Calculated properties

1. IrPd₂NiGe₂ in P4̄m2, no. 115: DFT (PBEsol) density of states N(E) averaged over approximately EF ± 0.2 eV 0.376 states/eV per atom